Computed values

MgCdSe2 (space group Cm) by optB88-vdW (remark: doubtful: it includes the strain energy of another functional's geometry) -> enthalpy of mixing ΔH_mix from the P63mc end members CdSe and MgSe 2.556 meV per atom
Mg2CdSe3 (space group Cmc2_1) by LDA (remark: doubtful: it includes the strain energy of another functional's geometry) -> enthalpy of mixing ΔH_mix from the P63mc end members CdSe and MgSe 5.124 meV per atom